We ran PBEsol on Ge3Si2C [P3m1] and found that its density of states N(E) averaged over approximately EF ± 0.4 eV is 0.153 states/eV per atom.

We ran AM05 on a hafnium substitutional on potassium (Hf_K) in Cu4KSe3 [P4/mmm] (substitution level 1/4) and found that its density of states N(E) averaged over approximately EF ± 0.4 eV is 0.255 states/eV per atom.

We ran LDA on Nb2TaZr2N5 [Imm2] and found that its density of states N(E) averaged over approximately EF ± 0.4 eV is 0.387 states/eV per atom.

We ran rSCAN on P substituting for C in HfZr2CN2 [P3m1] (25% P) and found that its density of states N(E) averaged over approximately EF ± 0.4 eV is 0.291 states/eV per atom.

When SrMn2P2 [P-3m1] is calculated with rSCAN, the density of states N(E) averaged over approximately EF ± 0.4 eV is 0.609 states/eV per atom, the spin polarisation near the Fermi level is -5.05 % and the max. atomic spin moment ms is 2.551 μB.

When a cobalt substitutional on nickel (Co_Ni) (site 1 of 5) in Ni8PtFe3 [Pmmm] (with 12.5% cobalt) is calculated with SCAN, the density of states N(E) averaged over approximately EF ± 0.4 eV is 0.521 states/eV per atom, the spin polarisation near the Fermi level is -43.09 %, the total spin moment ms of the cell is 16.55 μB and the max. atomic spin moment ms is 3.218 μB.

We ran PBE on Re2Zr [P63/mmc] and found that its density of states N(E) averaged over approximately EF ± 0.4 eV is 0.943 states/eV per atom.

When a neutral missing titanium atom (v_Ti) (next to 6 N) in NbTi2CN2 [P3m1] (calculated in a cell of 24 atoms) is calculated with r2SCAN, the density of states N(E) averaged over approximately EF ± 0.4 eV is 0.326 states/eV per atom.

We ran PBE on an aluminum substitutional on silicon (Al_Si) (site 3 of 4) in NiPt2TiSi4 [Pm] (with 25% aluminum) and found that its density of states N(E) averaged over approximately EF ± 0.4 eV is 0.471 states/eV per atom.

We ran r2SCAN on hcp elemental silver (remark: doubtful) and found that its density of states N(E) averaged over approximately EF ± 0.4 eV is 0.256 states/eV per atom.

We ran PBEsol on the (010) surface of MnP-type PdGe [Pnma] (3.6 Å film) and found that its density of states N(E) averaged over approximately EF ± 0.4 eV is 0.529 states/eV per atom.

When a phosphorus substitutional (P_Ge) (site 2 of 2) in R8 germanium (substitution level 1/32) is calculated with GFN1-xTB (tight binding), the density of states N(E) averaged over approximately EF ± 0.4 eV is 0.190 states/eV per atom.